Compound	Symmetry	System	Theory	Remark	Result
ordered Ga$_{0.125}$Al$_{0.875}$N	Cm	$\mathrm{W_{i}}$ defect, ordered alloy	DFT-r2SCAN	the spin is unsure; a lower state may be missing	μ_W in the PAW sphere at defect charge state q = +5 0.71 Bohr magnetons; μ_W in the PAW sphere at defect charge state q = +4 1.39 Bohr magnetons; μ_W in the PAW sphere at defect charge state q = +1 0.74 Bohr magnetons; μ_W in the PAW sphere at defect charge state q = -1 0.10 Bohr magnetons
zinc-blende AlP	F-43m	interstitial W	DFT-r2SCAN	the spin is unsure; a lower state may be missing	μ_W in the PAW sphere at defect charge state q = +1 0.66 Bohr magnetons
α-As$_2$Te$_3$	-	$\mathrm{W_{As}}$ defect, 4i lattice site, nearest-neighbour shell of 6 Te atoms, mean separation 2.87 Å	r²SCAN+rVV10	the spin is unsure; this charge state isn't settled	μ_W in the PAW sphere at defect charge state q = +2 0.90 Bohr magnetons; μ_W in the PAW sphere at defect charge state q = +1 1.51 Bohr magnetons
4H-SiC	-	$\mathrm{W_{C}}$ defect, lattice site of multiplicity 2 and Wyckoff letter b, bonded to 4 Si, bond lengths averaging 1.88 Å	DFT-r2SCAN	the spin is unsure	μ_W in the PAW sphere at defect charge state q = +1 0.65 Bohr magnetons; μ_W in the PAW sphere at defect charge state q = -1 0.07 Bohr magnetons